Crystal & Case & Functional & Remark & Result \\
\hline
bilayer of PtSSe (Se-Pt-S from the bottom) on GaS sliding from AbbA BcA to AbbA CaB stacking & site letters run upward, cations lowercase and anions uppercase, layers constrained to equal in-plane lattice constants & r2SCAN+rVV10 & not checked against measurements; the shear stress is rough & peak interlayer shear stress (out of AbbA CaB stacking) 357 MPa \\
ZrSSe (S-Zr-Se from the bottom) on PtSe$_2$ bilayer as its top layer slides from the AbC AbC into the AbC BcA stacking & site letters run upward, cations lowercase and anions uppercase, layers constrained to equal in-plane lattice constants & DFT-LDA & not checked against measurements & peak interlayer shear stress (out of AbC AbC stacking) 712 MPa \\
bilayer of GaSe-type GaInS2 (S-Ga-In-S from the bottom) on HfSe2 sliding from AbC AccA to AbC BaaB stacking & site letters run upward, cations lowercase and anions uppercase, layers constrained to equal in-plane lattice constants & r2SCAN+rVV10 & not checked against measurements; the shear stress is rough & peak interlayer shear stress (out of AbC AccA stacking) 350 MPa \\
antiparallel HfS$_2$ bilayer undergoing an interlayer translation from the AbC AcB to the AbC BaC registry & under -4% biaxial strain, stacking listed bottom to top, anions in uppercase & rev-vdW-DF2 & not checked against measurements & peak interlayer shear stress 261 MPa \\
bilayer of H-WSeTe (Se-W-Te from the bottom) on H-WSeTe (Te-W-Se from the bottom) sliding from AbA BaB to AbA CbC stacking & site order: bottom to top, uppercase = anion & r2SCAN+rVV10 & not checked against measurements & peak interlayer shear stress (out of AbA BaB stacking) 483 MPa \\
bilayer of GaSe-type Ga2SSe (S-Ga-Ga-Se from the bottom) on ZrS2 sliding from AbC AccA to AbC BaaB stacking & site letters run upward, cations lowercase and anions uppercase, layers constrained to equal in-plane lattice constants & r2SCAN+rVV10 & not checked against measurements; the shear stress is rough & peak interlayer shear stress (out of AbC AccA stacking) 329 MPa \\
an antiparallel bilayer of GaSe-type AlS on GaS sliding from AbbA BaaB to AbbA CbbC stacking & sites lettered from the bottom, anions in capitals, strained to a common lattice & r2SCAN+rVV10 & not checked against measurements; the shear stress is rough & peak interlayer shear stress (out of AbbA BaaB stacking) 287 MPa \\